Formula	Space group	Theory	Product of resistivity and electron mean free path along the least favourable axis [×10⁻¹⁶ Ω m²]
CaCoRhGe<sub>2</sub>	I-4m2	r2SCAN	23.8